PtAu [No. 166] | r2SCAN | formation energy 0.0 eV/atom